DFT results

zirconium disilicide (ZrSi2) (space group Cmcm), He trapped at a vacancy of Si, energetically preferred site on the silicon sublattice, helium adjacent to 4 Zr and 6 Si by r2SCAN meta-GGA → shortest He-Zr distance 2.66 Å, shortest He-Si distance 2.73 Å, distance of He from the nearest ideal Si site (a vacated one) 0.77 Å